First-principles data

We ran HSE06 on an O-vacancy complex with 2 N in place of 2 neighboring O, near the interface between amorphous Al2O3 and the amorphous InGaZnO4 beneath it (in the amorphous InGaZnO4, 6.4 Å away from interface 1) (remark: one site in one model; this method missed its lab check) and found that its isotropic hyperfine coupling constant A_iso of the 14N nucleus with the most spin density, charge state +3 is 26.2 MHz.
When O vacancy with added N near the amorphous SiO2/amorphous InGaZnO4 interface (model 2) (in the amorphous InGaZnO4, 1.2 Å away from interface 1) is calculated with HSE06 (remark: one site in one model; this method missed its lab check), the isotropic hyperfine coupling constant A_iso of the 14N nucleus with the most spin density, charge state 0 is 32.1 MHz.